Computed values

[DFT (LDA)] HfTiNbN3 [P-3m1, No. 164]: electronic DOS in a window of about ±0.4 eV centered on the Fermi energy = 0.398 states/eV per atom